First-principles data

formula & space group & system & theory & E$_{surf}$ [J/m2] \\
\hline
K$_{4}$BeP$_{2}$ (11-20) surface & R-3m & d$_{slab}$ = 11.0 Å & PET-MAD-S 1.6 (machine-learned potential) & 0.36 \\
RuCoCu2Al6 & P3m1 & (11-20) surface, 8.2 Å film & MACE-MPA-0 (machine-learned potential) & 1.41 \\